With r2SCAN meta-GGA, we obtain for an In atom (bonded to 5 O; 3.76 Å from the defect) at interstitial H (charge +1; as a hydroxyl; nearest metals Zn at 2.2 Å, Zn at 2.5 Å, In at 2.6 Å, In at 2.7 Å and Ga at 2.9 Å) in a-In–Ga–Zn–O with cation ratio In:Ga:Zn = 5:1:6 (remark: not checked against measurements; a learned potential made the glass; without the cell's charged background, about 0.2 eV higher per unit of positive charge; with the core hole its sign may differ) an initial-state In 1s core-level shift (CLS) from the mean In binding energy in the defect-free film of 0.13 eV and an initial-state ΔBE(In 1s) vs. the same atom without the defect of 0.06 eV.
Calculations on an In atom (bonded to 5 O; 3.04 Å from the defect) at an O vacancy (charge 0; the missing O was bonded to 3 In; nearest metals In at 1.9 Å, In at 2.0 Å, In at 3.0 Å, Zn at 3.3 Å and In at 3.6 Å) in amorphous InGaZnO4 of low density (4.75 g/cm³) with r2SCAN meta-GGA (remark: not checked against measurements; a learned potential made the glass; with the core hole its sign may differ) yield an initial-state In 1s core-level shift (CLS) from the mean In binding energy in the defect-free film of 0.01 eV and an initial-state ΔBE(In 1s) vs. the same atom without the defect of -0.02 eV.
With r2SCAN meta-GGA, we obtain for an In atom (neighbours O at 2.06, 2.09, 2.12, 2.19 and 2.32 Å; nearest metal In at 3.06 Å; 2.27 Å from the defect) at an O vacancy (charge +2; the missing O was bonded to 3 In; nearest metals In at 2.3 Å, In at 2.6 Å, In at 2.6 Å, Zn at 2.9 Å and In at 2.9 Å) in a-In–Ga–Zn–O with cation ratio In:Ga:Zn = 5:1:3 (remark: not checked against measurements; a learned potential made the glass; without the cell's charged background, about 0.2 eV higher per unit of positive charge; with the core hole its sign may differ) an initial-state In 1s core-level shift (CLS) from the mean In binding energy in the defect-free film of 0.28 eV and an initial-state ΔBE(In 1s) vs. the same atom without the defect of 0.46 eV.
Calculations on an In atom (bonded to 5 O; 2.67 Å from the defect) at interstitial H (charge -1; as H on metal; nearest metals In at 1.8 Å, In at 2.7 Å, In at 2.7 Å, In at 3.1 Å and In at 3.1 Å) in a-In–Ga–Zn–O with cation ratio In:Ga:Zn = 10:1:1 with r2SCAN meta-GGA (remark: not checked against measurements; a learned potential made the glass; usually not the lowest form at this charge; without the cell's charged background, about 0.2 eV higher per unit of positive charge; with the core hole its sign may differ) yield an initial-state In 1s core-level shift (CLS) from the mean In binding energy in the defect-free film of 0.00 eV and an initial-state ΔBE(In 1s) vs. the same atom without the defect of 0.08 eV.